DFT results

| Formula | Symmetry | Case | Theory | WF [eV] |
|---|---|---|---|---|
| LaTiAsO2 | Cmcm | (001) surface, ending in half a plane of LaAs over O | r2SCAN meta-GGA | 4.01 |
| ZrAl3-type Pd3In | I4/mmm | (001) surface, ending in 2 Pd over PdIn | r2SCAN meta-GGA | 4.81 |
| La$_8$Ge$_3$Se$_5$ | R$\bar{3}$m | (10$\bar{1}$1) face, terminated by a half layer of La, with GeSe$_3$, 4 La and Ge$_2$Se$_2$ beneath | r2SCAN+rVV10 | 2.20 |
| Co$_3$Ga$_4$ | R$\bar{3}$m | (01$\bar{1}$2) face, Co-terminated, with 2 Ga beneath | r2SCAN meta-GGA | 4.46 |
| ScPtSn | P$\bar{6}$2c | (0001) face, Pt-terminated, with 3 Sn beneath | r2SCAN meta-GGA | 4.55 |
| TiGe$_2$ | P6$_2$22 | (10$\bar{1}$0) face, terminated by a half layer of Ti, with 2 Ge beneath | r2SCAN meta-GGA | 3.98 |
| MoMnAs$_2$ | Pmn2$_1$ | (001) face, terminated by a half layer of As, with Mo beneath | r2SCAN meta-GGA | 4.42 |
| SmAuGe | P6$_3$mc | (0001) face, terminated by a half layer of Sm, with Au beneath | r2SCAN meta-GGA | 2.22 |